- fluorite CaF$_{2}$, (110) in-plane biaxial strain of +2%: HSE06+BSE exciton binding energy (lowest direct state) 1.325 eV, lowest bright exciton energy 8.102 eV, 589 nm refractive index with excitonic contributions included 1.571 [expt.: unstrained CaF2 (Fm-3m): exciton binding energy 1 eV (single crystal, from exciton peak to conduction band bottom, spectra accuracy about 0.6 eV, X-ray emission/quantum yield spectra); unstrained CaF2 (fluorite, Fm-3m): refractive index 1.42 (polycrystal, at 2000 nm)]
- Ca4PBiBr2 (space group P2/m): r2SCAN harmonic average of the effective mass of holes over crystal directions 0.469 mₑ
- Ti3Ta2NbW3Al3 (space group Imm2): PBEsol bulk modulus 188 GPa
- In$_{3}$P$_{2}$As (space group P3m1): HSE06 calculated electronic band gap 0.95 eV
- In$_{5}$PAs$_{2}$Sb$_{2}$ (space group C2/m): PET-OMat-S (machine-learned potential) frequency of the lowest Γ-point optical mode (negative values denote imaginary frequencies) 32.52 1/cm
- Cu3Au-type Pt$_{3}$Sn: HSE12s calculated electronic band gap 0.00 eV
- CsCo$_{2}$P$_{2}$ (space group I4/mmm): GAM frequency of the lowest Γ-point optical mode (negative values denote imaginary frequencies) 61.23 1/cm
- CaLaAlSi (space group Amm2): PET-OMat-S (machine-learned potential) frequency of the highest optical mode at Γ in the computed cell 322.9 1/cm
- PtAu$_{3}$ (space group C2/m), (001) in-plane biaxial strain of -2.4%: PBEsol N(E) within ~0.2 eV of E$_{F}$ 0.379 states/eV per atom, Fermi-surface average of v$_{F}$ 8.194 10⁵ m/s, E(ε) − E(0) 7.121 meV/atom, average in-plane normal stress (+ tensile, − compressive) -3.054 GPa
- SbAsTe3 (space group C2/m): r2SCAN+D3(BJ) average nearest-neighbor distance for tellurium atoms 2.801 angstrom
- Be$_{2}$SnSiAs$_{4}$ (space group I$\bar{4}$), (110) in-plane biaxial strain of +1.6%: PET-OMat-S (machine-learned potential) (remark: without LO-TO splitting) maximum zone-center phonon frequency (no LO-TO splitting) 519 1/cm
- CsCdBi (space group P4/nmm): r2SCAN frequency of the lowest Γ-point optical mode (negative values denote imaginary frequencies) 12.82 1/cm